DFT results

hybrid DFT (HSE06) predicts that the (001) surface of SiSn in I213 (3.6 Å film, hydrogen-capped) has a calculated E_gap of 2.16 eV.